First-principles data

4H-niobium diselenide, (0001) face by r2SCAN+rVV10 → surface energy σ 0.19 J/m^2